intermetallic MgIr3 [Imm2] was studied in HSEsol, where its bulk modulus B equals 298 GPa.

RbLiWO4 [I-4] was studied in PBEsol, where its bulk modulus B equals 21 GPa.

RuPt2Au [P4/mmm] was studied in PET-OMAD-S (machine-learned potential), where its bulk modulus B equals 238 GPa.

Within PET-MAD-S 1.6 (machine-learned potential), ordered SiTe1.5S0.5 [C2] is found to have a bulk modulus B of 22 GPa.

CuHg2GaTe3S [Cm] was studied in PBEsol, where its bulk modulus B equals 52 GPa.

Within vdW-DF-C09, NaIBr6 [R-3] is found to have a bulk modulus B of 25 GPa.

Within PBEsol, Sc2Se2Te [Immm] is found to have a bulk modulus B of 46 GPa.

GaAl4N5 [Imm2] was studied in PBEsol, where its bulk modulus B equals 198 GPa.